Simulation summary

Formula; Space group; System; Method; Remark; Result
PtSSe; C2/m; point defect Bi_Se (site 1 of 2), 1-in-8 replacement; rVV10; doubtful: it relaxed to a cell whose proportions differ from the given one's by over 8%; near-Fermi-level density of states (DOS, window half-width ≈ 0.4 eV) 0.264 states/eV per atom
BiAsS3; Pnma; (001) surface, 6.5 Å film; r2SCAN meta-GGA; -; surface energy γ 0.18 J m⁻²
MgSc4AgZn2; R-3m; (11-20) surface, 7.2 Å film; HSE06 hybrid DFT; -; near-Fermi-level density of states (DOS, window half-width ≈ 0.2 eV) 0.807 states/eV per atom
ordered CoIn₀.₂Al₀.₈(110) surface; P4/mmm; 4.0 Å thick layer; BEEF-vdW; -; electron work function 4.61 eV
AlB₂As₃(100) surface; I-4m2; 5.3 Å thick layer; DFT-LDA; -; calculated band gap 0.00 eV
Ru₅Sc₆; Immm; -; r2SCAN meta-GGA; -; B0 122 GPa
AlAgS₂; P3m1; -; PET-OMAD-S (machine-learned potential); -; B0 85 GPa
CuURbS₃; Cmcm; -; r2SCAN meta-GGA; -; "near-Fermi-level density of states (DOS, window half-width ≈ 0.4 eV) 0.323 states/eV per atom; spin polarization near EF 99.99 %; maximum local spin moment 1.934 μ_B"
Pb₂CsF₅; I4/mmm; point defect Vac_F× (2-fold site), vs. pure elements, 32 atoms/cell; GGA-PBEsol; -; energy of formation 4.95 eV
Sn₄Ir₄In₂Ca; -; (001) slab, around 14 Å in thickness, indices relative to the ordered structure's axes, outermost Sn exchanged for Ga; HSE12; -; near-Fermi-level density of states (DOS, window half-width ≈ 0.2 eV) 0.256 states/eV per atom
Bi₆TeO₁₂; R-3; -; GGA-PBEsol; -; B0 98 GPa
double perovskite MoLa₂LiO₆; -; point defect Vac_La×, vs. pure elements, 40 atoms/cell; HSE06 hybrid DFT; -; energy of formation 5.65 eV
Cu₂Hf(10-11) surface; P6/mmm; 20.1 Å thick layer; optB86b-vdW; -; near-Fermi-level density of states (DOS, window half-width ≈ 0.2 eV) 0.586 states/eV per atom
Cu2SiS2Se; Imm2; -; r2SCAN meta-GGA; -; calculated minimum vertical band gap 0.577 eV
Sr₂BaTe₂S; C2/c; -; HSE06 hybrid DFT; -; "avg. distance from S to its 6 NNs 3.206 angstrom; avg. distance from Te to its 6 NNs 3.365 angstrom"
Cd₃Mg₃S₂Te₄; P1; point defect Cl_S (next to 2 Cd and 2 Mg), 1-in-6 replacement; r2SCAN+rVV10; doubtful: it includes the strain energy of another functional's geometry; ΔE_sub 0.87 eV
AuCo₂Si₄; R-3m; -; r2SCAN+SOC; -; near-Fermi-level density of states (DOS, window half-width ≈ 0.4 eV) 0.383 states/eV per atom
Ti5AlPb2; I4/mcm; (101) surface, 9.3 Å film; r2SCAN+SOC; -; near-Fermi-level density of states (DOS, window half-width ≈ 0.2 eV) 1.216 states/eV per atom
ZnPdZrMg; F-43m; point defect Vac_Mg×, vs. pure elements, 32 atoms/cell; HSE06 hybrid DFT; doubtful: it includes the strain energy of another functional's geometry; energy of formation 2.61 eV
YbHgSn; P63mc; -; r2SCAN meta-GGA; doubtful; near-Fermi-level density of states (DOS, window half-width ≈ 0.2 eV) 0.134 states/eV per atom
Al₃CoNb₂; -; (10-10) slab, around 13 Å in thickness, indices relative to the ordered structure's axes, outermost Al exchanged for Ti; GGA-PBEsol; -; "mean nearest-neighbour distance 2.538 angstrom; thickness t measured between outermost atomic centres 12.01 angstrom; substituent–host nearest-neighbor distance in the film 2.343 angstrom"
CaGaAlS4; C2/c; Sn substituting for Ga, 1 in 6; mBEEF; doubtful: it includes the strain energy of another functional's geometry; ΔE_sub 1.69 eV
Ba2Cu3AgO4; C2/m; -; MACE-MPA-0 (machine-learned potential); -; "aggregate shear-wave velocity VS 1.668 km/s; Debye temperature from elastic constants 215.5 K"
Co₂USi₂; Fmmm; point defect Vac_U×, vs. pure elements, 30 atoms/cell; GGA-PBEsol; doubtful; energy of formation 3.28 eV